Within rev-vdW-DF2, the reaction NiCl2* → NiCl* + Cl* on Ni/Si-terminated NiSi(111) precovered with 5.2 I per nm² (1.16 nm² cell) (remark: this method missed its lab check on clean surfaces' barriers; the barrier may be too high, as the path starts above the reactants' lowest state; the saddle has no imaginary mode on a rigid slab; the layer rearranges into a higher form than its reference, and a lower one may exist; any barrier to entering the layer is left out; the saddle is mainly another motion than the bond's breaking) is found to have a TS energy vs. gas-phase reactant of -2.46 eV.

the reaction Ru(EtCp)(dmpd)* → Ru(cyclo[C(CH2CH3)CCHCHCH])(dmpd)* + H* on Ru(10-15) precovered with 5.9 CO per nm² (1.69 nm² cell, dmpd: 2,4-dimethylpentadienyl) was studied in RPBE//rev-vdW-DF2 (remark: the barrier may be too high, as the path starts above the reactants' lowest state; any barrier to entering the layer is left out), where its TS energy vs. gas-phase reactant equals 2.46 eV.

Within RPBE//rev-vdW-DF2, the surface reaction CH₃CH₂OH* → CH₃CHOH* + H* over Rh(111) at a Me-amd coverage of 2.5 per nm² (1.57 nm² cell, Me-amd: N,N'-dimethylacetamidinate) (remark: any barrier to entering the layer is left out) is found to have a TS energy vs. gas-phase reactant of 1.40 eV.

*MoOF₄ → *MoF₄ + *O on CH₃*-precovered Mo(110), 7.1 CH₃* nm⁻² (surface cell area 1.12 nm²) was studied in rev-vdW-DF2 (remark: this method missed its lab check on clean surfaces' barriers; the layer rearranges into a higher form than its reference, and a lower one may exist; any barrier to entering the layer is left out), where its TS energy vs. gas-phase reactant equals -1.48 eV.

Within RPBE//rev-vdW-DF2, the reaction Si2Cl6* → 2 SiCl3* on Si-terminated tetragonal MoSi2(112) precovered with 1.8 C6H6 per nm² (surface cell area 1.65 nm²) (remark: only an estimate, as no saddle converged; further bonds break past the saddle) is found to have a TS energy vs. gas-phase reactant of 2.58 eV.

CO₂* → CO* + O* on Ir(100) was studied in RPBE//rev-vdW-DF2 (remark: the top lies below the separated reactants or products), where its TS energy vs. gas-phase reactant equals 0.60 eV.